First-principles data

## Nb2Co7, (001) film, about 12 Å thick, with Cu for the outermost Co
HSE results
calculated bandgap energy: 0.0 eV

## Co2 Sc1 Sn1 in P4/mmm
PBEsol+DMFT results
calculated bandgap energy: 0.0 eV

## Zr4Ta2C5 in C2/m, (010) surface, 9.7 Å film
HSE results
calculated bandgap energy: 0.0 eV

## L12 TiRh₃, (111) face, 8.8 Å film
HSEsol results
calculated bandgap energy: 0.0 eV
observed: bulk TiRh3 (Pm-3m): band gap 0 eV (a metal, no gap)